Within SevenNet-l3i5+D3(BJ) (machine-learned potential), KGeF3 (P21/m, no. 11) (remark: without LO-TO splitting) is found to have a highest optical phonon frequency at Γ of 450 cm^-1.
Within HSE06 hybrid DFT, LaFeCuAl5 (C2, no. 5) is found to have a computed electronic band gap of 0.00 eV.
Neutral antisite iron on the cobalt sublattice (Fe_Co) in FeCoGa (I4mm, no. 107) (27-atom simulation cell) was studied in HSE06 hybrid DFT, where its DOS near E_F (about ±0.4 eV) equals 0.325 states/eV per atom, its spin polarization near the Fermi level equals -43.45 %, its total spin magnetic moment of the cell equals 41.99 μ_B and its maximum atom-resolved spin moment equals 3.070 μ_B.
Within r2SCAN meta-GGA, the (10-11) surface of Ti2In2N (R-3m) (10.8 Å film) is found to have a work function of 3.49 eV.